DFT results

formula, space group, case, method, remark, result
Mg2ZnO3, Cc, -, PBEsol+D3(BJ), -, calculated smallest direct gap 2.396 eV
Mg₅Se₂Te₃, I4̄m2, +0.8% uniaxial deformation along [001], TM, -, volume 30.1 Å³ per atom
CdThBr6, C2/m, -, DD-RSH-CAM, -, calculated smallest direct gap 5.419 eV
Ba₉Te₂Se, C2/m, -, r2SCAN meta-GGA, -, density of states within about 0.4 eV of the Fermi level 1.225 states/eV per atom
Ge₃Si₃C₂, Pmm2, under 4.5 GPa, r2SCAN meta-GGA, -, lattice constant a 3.481 Å; lattice constant b 3.520 Å; lattice constant c 9.994 Å; density 4.424 g/cm³; mean distance to the nearest neighbour 2.111 Å; shortest distance from Si to its first shell of neighbours 1.996 Å
AlBN₂, Pm, +0.75% biaxial strain parallel to (100), r2SCAN+rVV10, -, "energy relative to the unstrained cell 0.885 meV/atom; mean in-plane stress, positive in tension 2.313 GPa"
Zn₃Mg₂S₅, Imm2, -, DFT (PBEsol), -, volume 20.5 Å³ per atom
BiGaO3, Cm, at 3 GPa, DFT (PBEsol), -, lowest optical phonon at the zone centre (negative if imaginary) 63.47 cm⁻¹; mean electronic relative permittivity 5.851; long-wavelength refractive index (mean over directions) 2.419
HfSiC₂, P6₃mc, under 2.5 GPa, DFT (PBEsol), -, volume 12.9 Å³ per atom
K₂CsBr₃, P3̄m1, -, mBEEF, -, calculated smallest direct gap 5.224 eV
In₂CuZr, P4/mmm, -, MACE-MPA-0 (machine-learned potential), -, bulk modulus 91 GPa
half-Heusler ZnLiAs, -, under 6 GPa, PET-OMat-S (machine-learned potential), -, volume 16.1 Å³ per atom
TiSi₃O₈, Pmmm, -, r2SCAN meta-GGA, -, density 4.237 g/cm³; mean distance to the nearest neighbour 1.785 Å; lattice constant a 2.729 Å; lattice constant b 6.098 Å; lattice constant c 6.125 Å; mean distance from the Ti site to its 6 nearest neighbours 1.904 Å
Zn₅Ca₃S₅Se₃, P3m1, -, r2SCAN meta-GGA, -, density 3.549 g/cm³; mean distance to the nearest neighbour 2.461 Å; lattice constant a 4.075 Å; lattice constant c 27.48 Å; mean distance from the Ca site to its 4 nearest neighbours 2.654 Å
SnFe₆Si, P4/mmm, -, PET-OMat-S (machine-learned potential), -, lowest optical phonon at the zone centre (negative if imaginary) 104.0 cm⁻¹
thortveitite-type In₂Si₂O₇, -, +2% uniaxial deformation along [001], vdW-DF-cx, -, lowest optical phonon at the zone centre (negative if imaginary) 100.2 cm⁻¹
CuNaC₂, P4/mmm, -, PET-OMAD-S (machine-learned potential), -, volume 17.0 Å³ per atom
TaNb₃AsBi₃, Pmm2, "+2.4% [010] uniaxial strain, lateral dimensions fixed", MACE-MPA-0 (machine-learned potential), -, lowest optical phonon at the zone centre (negative if imaginary) 29.52 cm⁻¹
IrCoTi₂Zr₂Si₄, C222, -, r2SCAN meta-GGA, -, lowest optical phonon at the zone centre (negative if imaginary) 95.25 cm⁻¹
PbSi₂CGe₂, Imm2, -, r2SCAN meta-GGA, -, density of states within about 0.2 eV of the Fermi level 0.341 states/eV per atom
TiZrGe₂O₈, Immm, under 5 GPa, SCAN0, -, calculated band gap 4.33 eV
Zn₂BeSTe₂, P6₃mc, "+3% equibiaxial strain in (112̄0), other strain components zero", r2SCAN meta-GGA, without LO-TO splitting, highest zone-center phonon 542 cm⁻¹
SnZn₂AuSr, I4mm, -, r2SCAN meta-GGA, -, formation energy -0.49 eV per atom
Ga₂ZnSeSTe₂, P1, -, HSE06 hybrid DFT, doubtful: it includes the strain energy of another functional's geometry, energy of mixing from ZnGa2S2Te2 and ZnGa2Se2Te2 in the P1 structure 0.953 meV/atom
NbSnK₂O₆, Fm3̄m, -, r2SCAN meta-GGA, -, formation energy -2.15 eV per atom
PtPdSi4, P4/mmm, at 10 GPa, MACE-MPA-0 (machine-learned potential), doubtful: it relaxed to a cell whose proportions differ from the given one's by over 8%, volume 15.5 Å³ per atom
Nb₂LuYO₈, C2, -, HSE06 hybrid DFT, -, volume 12.1 Å³ per atom
GaInCu₂S₄, I4̄2m, -, r2SCAN+D3(BJ)-ATM, -, formation energy -0.73 eV per atom
Zn₃BeTeS₃, R3m, -, HSE12, -, calculated smallest direct gap 2.804 eV; hole mass (harmonic mean over directions) 0.415 m_e; shear modulus (Hill average) 36.75 GPa; Young's modulus (Hill average) 94.14 GPa; elastic constant C11 126.3 GPa; elastic constant C12 46.06 GPa
Pb₂GeSn, P3m1, -1.6% biaxial strain parallel to (0001), HSE03, -, "density of states within about 0.2 eV of the Fermi level 0.130 states/eV per atom; mean in-plane stress, positive in tension -1.379 GPa"
Ga₃Ti₄, P6/mmm, -, SCAN+rVV10, -, formation energy -0.55 eV per atom
Co3AsTe4, I-42m, -, r2SCAN meta-GGA, "doubtful: the run may have ended in a false, metastable or unconverged electronic or spin state", lowest optical phonon at the zone centre (negative if imaginary) -433.2 cm⁻¹